Computed values

Formula	Symmetry	Method	Result
La-Au-Bi compound LaAu2Bi	Fm-3m, cubic	r2SCAN+rVV10	closest Au–Bi contact distance 3.16 Å; closest La–Au contact distance 3.16 Å
Ni-Rh-Sn compound NiRhSn2	Pmc21, orthorhombic	r2SCAN meta-GGA	closest Ni–Sn contact distance 2.54 Å; closest Rh–Sn contact distance 2.62 Å
Cu-Ag-Au compound CuAg2Au	P4mm, tetragonal	r2SCAN meta-GGA	closest Cu–Au contact distance 2.66 Å; closest Cu–Ag contact distance 2.69 Å; shortest Ag–Ag bond length 2.89 Å
Mg-Ag-Zn compound MgAg5Zn2	I4/mmm, tetragonal	r2SCAN meta-GGA	shortest Ag–Ag bond length 2.78 Å; closest Ag–Zn contact distance 2.78 Å; closest Mg–Ag contact distance 2.78 Å
Chevrel-phase NdMo6S8	-	r2SCAN meta-GGA	closest Mo–S contact distance 2.40 Å; closest Nd–S contact distance 2.79 Å
Mg-Pd-Au-Ga compound MgPdAuGa	F-43m, cubic	r2SCAN meta-GGA	closest Mg–Au contact distance 2.74 Å; closest Mg–Pd contact distance 2.74 Å; closest Pd–Ga contact distance 2.74 Å
CoNi2Rh	I-4m2	r2SCAN meta-GGA	closest Co–Ni contact distance 2.53 Å; closest Co–Rh contact distance 2.53 Å; shortest Ni–Ni bond length 2.53 Å
Sc-Ir-Pd compound Sc2IrPd	P4/mmm, tetragonal	r2SCAN meta-GGA	closest Sc–Ir contact distance 2.81 Å; closest Sc–Pd contact distance 2.81 Å
Sn	P63/mmc, hexagonal	r2SCAN meta-GGA	shortest Sn–Sn bond length 3.37 Å
Fr2KGdBr6 (francium potassium gadolinium bromide)	Fm-3m, cubic	r2SCAN+rVV10	closest Gd–Br contact distance 2.79 Å; closest K–Br contact distance 3.06 Å; closest Fr–Br contact distance 4.14 Å
Au-Zn-Ga compound Au2ZnGa8	C2/m, monoclinic	r2SCAN meta-GGA	closest Au–Ga contact distance 2.59 Å; closest Au–Zn contact distance 2.62 Å; shortest Ga–Ga bond length 2.64 Å
FeAsO4	P6422, hexagonal	r2SCAN+U	closest As–O contact distance 1.67 Å; closest Fe–O contact distance 1.86 Å